According to HISS, interstitial O in amorphous Ga2O3 (at a site where it rests at charge 0 as a peroxide ion, with O bonded to Ga at 1.88 Å, Ga at 2.15 Å, and O bonded to Ga at 1.98 Å, Ga at 2.08 Å) (remark: a learned potential made the glass; not checked against measurements, and a related check on crystals missed; a single hole may be bound too weakly; one site in one model) has an Ec − ε(-/0) of 1.87 eV, an Ec − ε(2-/-) of 2.75 eV, an acceptor ionization energy (-/0) of 2.61 eV and an ε(2-/-) − Ev of 1.73 eV.

According to HSE06 (relaxed in HSE06), O_i in a-In-Ga-Zn-O (In:Ga:Zn = 3:1:1) (site relaxing to a peroxide at q = 0, d(O–Ga) = 2.08 Å and d(O–In) = 2.11 Å on the first O, d(O–In) = 2.18, 2.24, 2.43 Å on the second) (remark: a learned potential made the glass; not checked against measurements, and a related check on crystals missed; one site in one model; a lower form of another sort isn't counted) has an Ec − ε(-/0) of 0.72 eV, an Ec − ε(2-/-) of 1.20 eV, an acceptor ionization energy (-/0) of 1.67 eV and an ε(2-/-) − Ev of 1.19 eV.

According to r2SCAN+rVV10, O on N's site beside a vacancy of N in free-standing monolayer h-BN (remark: the conduction band edge is a weakly bound state; such values missed their lab check) has an Ec − ε(+/2+) of 5.72 eV, a donor ionization energy (0/+) of 4.45 eV and an Ec − ε(-/0) of 1.42 eV.

At the HSE06 (relaxed in HSE06) level, N_O in low-density a-InGaZnO4 (4.75 g/cm³) (where the host O had one 1.83 Å bond to Ga and two bonds to In of 2.10 and 2.21 Å) (remark: a learned potential made the glass; not checked against measurements, and a related check on crystals missed; one site in one model) shows a donor ionization energy (0/+) of 1.71 eV, an Ec − ε(-/0) of 0.58 eV, an ε(-/+) − Ev of 1.48 eV, an ε(0/+) − Ev of 0.92 eV and an acceptor ionization energy (-/0) of 2.05 eV.

According to HSE06, O_i in a-In-Ga-Zn-O (In:Ga:Zn = 2:3:1) (at a site where it rests at charge 0 as a peroxide ion, with O bonded to Ga at 1.94 Å, In at 2.25 Å, Ga at 2.29 Å, and O bonded to In at 2.21 Å, In at 2.35 Å) (remark: a learned potential made the glass; not checked against measurements, and a related check on crystals missed; the RPA puts such levels lower in energy; one site in one model) has an Ec − ε(2-/0) of 1.05 eV.

At the HSE06 level, O at an interstitial site in amorphous In-Zn oxide (In:Zn = 1:2 at. ratio) (site hosting a peroxo group at defect charge 0, one O bound to two In (2.23, 2.32 Å) and the other to three In (2.19, 2.29, 2.41 Å)) (remark: a learned potential made the glass; not checked against measurements, and a related check on crystals missed; a single hole may be bound too weakly; one site in one model) shows an Ec − ε(-/0) of 0.34 eV, an Ec − ε(2-/-) of 1.09 eV, an acceptor ionization energy (-/0) of 1.90 eV and an ε(2-/-) − Ev of 1.15 eV.

According to HISS, O at an interstitial site in amorphous Ga-Zn oxide (Ga:Zn = 5:1 at. ratio) (peroxo species when q = 0, r(O–Ga) = 2.06, 2.07 Å and, for the partner atom, r(O′–Ga) = 1.93, 2.06 Å) (remark: a learned potential made the glass; not checked against measurements, and a related check on crystals missed; a single hole may be bound too weakly; one site in one model) has an Ec − ε(-/0) of 1.39 eV, an Ec − ε(2-/-) of 2.79 eV, an acceptor ionization energy (-/0) of 2.91 eV and an ε(2-/-) − Ev of 1.51 eV.

At the r2SCAN level, nitrogen substituting for oxygen in amorphous indium gallium zinc oxide (In:Ga:Zn = 1:1:2) (O site, original bond lengths 1.90 Å (Ga), 2.08 Å (Zn), 2.09 Å (In), 2.25 Å (Zn)) (remark: a learned potential made the glass; not checked against measurements, and a related check on crystals missed; the RPA puts such levels lower in energy; one site in one model) shows an Ec − ε(-/+) of 1.29 eV.

At the r2SCAN level, O at an interstitial site in amorphous In-Ga oxide (In:Ga = 3:1 at. ratio) (average over sites) (remark: a learned potential made the glass; not checked against measurements, and a related check on crystals missed; the RPA puts such levels lower in energy) shows an Ec − ε(2-/0) of 0.49 eV.

According to r2SCAN, substitutional Cl on the O site in amorphous In-Zn-O (In:Zn = 5:1) (average over sites) (remark: a learned potential made the glass; not checked against measurements; some sites trap no further electrons; some of its traps are shallow in r2SCAN, and may ionise in a larger cell) has an Ec − ε(-/+) of -1.70 eV.

At the HSE06 level, interstitial O in amorphous In-Ga oxide (In:Ga = 2:1) (at a site where it rests at charge 0 as a peroxide ion, with O bonded to Ga at 1.86 Å, In at 2.17 Å, and O bonded to In at 2.22 Å, In at 2.52 Å) (remark: a learned potential made the glass; not checked against measurements, and a related check on crystals missed; the RPA puts such levels lower in energy; one site in one model; includes a lasting rearrangement of the glass) shows an Ec − ε(2-/0) of 0.98 eV.

According to HISS, substitutional Cl on the O site in amorphous In-Ga-O (In:Ga = 1:5) (at the oxygen position bound to gallium at 1.91, 2.06 and 2.07 Å and to indium at 2.33 Å before defect formation) (remark: a learned potential made the glass; not checked against measurements; one site in one model; includes a lasting rearrangement of the glass) has an Ec − ε(-/+) of -0.45 eV.